Calculated properties

MACE-MPA-0 (machine-learned potential) run on LaAg2Al2 (I4/mmm), uniaxial strain ε = +2% along [110] finished: volume per atom = 22.0 Å³ per atom
HSE06+D3 run on Al2Te5 (Cmc21), (001)-plane biaxial strain: +1% finished: volume per atom = 33.5 Å³ per atom
GGA-PBEsol run on Al5Ga (Cmmm) finished: volume per atom = 16.3 Å³ per atom
OFR2 run on LaMg6Al2 (P4/mmm) finished: volume per atom = 22.9 Å³ per atom